Calculated properties

We ran rev-vdW-DF2 on NO-covered Mo/Si-terminated tetragonal MoSi2(110) (1.25 nm² surface supercell) (remark: not checked against measurements; at best metastable in rev-vdW-DF2) and found that its average adsorption energy per adsorbate at a coverage of 0.8 nm⁻² (negative if bound) is -3.18 eV and its average adsorption energy per adsorbate at a coverage of 6.4 nm⁻² (negative if bound) is -2.62 eV.
We ran transition-state theory with Eckart tunneling on ωB97M-V//ωB97X-D3(BJ) on the gas-phase silylation Ru(C2H5)Cp(CO)2 + SiHCl3 → Ru(SiCl3)Cp(CO)2 + C2H6 (remark: not checked against measurements; part of the path wasn't followed, so the barrier may be higher) and found that its log10 of the reaction efficiency k/k_coll at 100 °C in the high-pressure limit is -26.6, its log10 of the reaction efficiency k/k_coll at 200 °C in the high-pressure limit is -22.2, its log10 of the reaction efficiency k/k_coll at 300 °C in the high-pressure limit is -19.4 and its log10 of the reaction efficiency k/k_coll at 400 °C in the high-pressure limit is -17.3.
When the Σ3 (111)[1-10] symmetric tilt grain boundary in bcc Mo (elongated perpendicular to the interface at 0 K, in-plane lattice constrained, 30-site bicrystal, least width 4.5 Å, interfaces separated by 14 Å, 450 eV cutoff) is calculated with RPBE (remark: not checked against measurements; usually a few % past an instability), the theoretical tensile strength (peak normal stress) is 33.9 GPa.
When the reaction Si-O + HBr → Si-Br + H-O of one molecule with one Si-O bond in organosilicate glass (SiCOH) with CH2 as a quarter of its bridges (modelled as Si32C16O48H32) (at one 1.62 Å bond picked as typical, with the attacked Si bonded to 4 O, and the leaving O to 2 Si at an angle of 136° to the bond) is calculated with r2SCAN+rVV10 (remark: this method missed its lab check on reaction energies; the glass is a bond-switching model; the attacked bond doesn't fully break), the product-state energy with the free molecule plus empty glass as the zero of energy (negative = more stable) is 1.18 eV.
We ran r2SCAN+rVV10 on the reaction Hf(NMe2)4 → HfC8H24N4(H)* (in which the surface's O-H bond parts, with what it took from the surface in brackets; Hf(NMe2)4 = tetrakis(dimethylamido)hafnium) at a full inhibitor layer of ethanol (bound by EtOH + OH* → C2H5O* + H2O; 5.9 per nm²) on amorphous HfO2 with 6.7 OH/nm² (1.19 nm² surface unit cell) (remark: one patch of a glass that a learned potential made) and found that its reacting N···H separation at the transition state is 1.33 angstrom and its reacting O···H separation at the transition state is 1.25 angstrom.
When H_i defect in amorphous In-Ga-Zn oxide, cation ratio In:Ga:Zn = 1:4:1 (charge -1, H coordinated by 2 In (1.86 Å, 1.99 Å), nearest-neighbour O of H at 2.59 Å) is calculated with DFT (r2SCAN) (remark: a learned potential made the glass; this method's wavenumbers just missed their lab check), the highest-frequency H vibrational mode (harmonic) is 1422 cm^-1 and the QB(H) is -0.45 e.
When an O atom (bonded to 3 In and 2 Zn at 2.04 to 2.40 Å) in amorphous In-Zn-O with In:Zn = 1:5 (quenched sample no. 2, free of defects) is calculated with HSE06 on r2SCAN geometries (remark: such values missed their lab check; a learned potential made the glass), the C_Q(¹⁷O) is 2.49 MHz.
We ran transition-state theory on rev-vdW-DF2 with r2SCAN+rVV10's prefactor on a single Ag atom adsorbed on Ru(0001) with a monolayer of H in the fcc hollow sites (remark: the same calculation in r2SCAN+rVV10 missed its lab check on barriers) and found that its surface-diffusion hop rate per path, lowest-barrier direction, 25 °C is 6.8e+08 s⁻¹, its surface-diffusion hop rate per path, lowest-barrier direction, 100 °C is 3.1e+09 s⁻¹, its surface-diffusion hop rate per path, lowest-barrier direction, 250 °C is 1.8e+10 s⁻¹ and its surface-diffusion hop rate per path, lowest-barrier direction, 400 °C is 4.6e+10 s⁻¹.
When the reaction SiH2Cl2(g) → SiHCl2* + H* (dissociative adsorption) at two bonded surface atoms (bare Ge and bare Ge) on otherwise H-covered Si(110) (1.25 nm² cell) is calculated with rev-vdW-DF2//r2SCAN+rVV10 (remark: r2SCAN+rVV10 missed its lab check on barriers), the forward reaction barrier from the adsorbed state is 0.76 eV, the ΔETS with reactants at infinite separation as reference is 0.38 eV, the energy barrier of the reverse step is 1.91 eV and the overall activation energy, largest rise from any state to a later one is 0.76 eV.
When the Ti + Rb system (two neutral atoms in free space) (pair energy minus the sum of the isolated-atom energies, lowest state found) is calculated with scalar-relativistic MP2 (remark: not checked against measurements), the V(r = 0.9 Å) is 201.7 eV, the V(r = 1 Å) is 131.5 eV, the V(r = 1.1 Å) is 87.85 eV, the V(r = 1.2 Å) is 59.32 eV, the V(r = 1.3 Å) is 40.37 eV and the V(r = 1.4 Å) is 27.50 eV.
We ran DFT (r2SCAN) on an O atom (bonded to 1 In, 1 Ga and 1 Zn; 3.59 Å from the defect) at an O vacancy (charge 0; the missing O was bonded to 3 In and 1 Zn; nearest metals Zn at 1.7 Å, In at 1.8 Å, In at 2.6 Å, In at 3.1 Å and In at 3.3 Å) in amorphous InGaZnO4 generated with a cooling rate of 3 K/ps (remark: such values missed their lab check; a learned potential made the glass) and found that its C_Q(¹⁷O) is 5.34 MHz and its electric field gradient asymmetry parameter is 0.75.
We ran RPBE-D3(0) on r2SCAN+rVV10 geometries on one HF molecule on free-standing monolayer h-BN with a triangular nine-atom hole (six B and three N) whose 9 rim atoms each carry one H (remark: r2SCAN+rVV10 missed its lab check on the few such cases measured; a lower path may be missing; partly strain, at r2SCAN+rVV10's lattice constant) and found that its barrier to pass through the sheet from its deepest physisorption well is 0.31 eV and its energy barrier from the in-pore well to the highest point of the permeation path is 0.31 eV.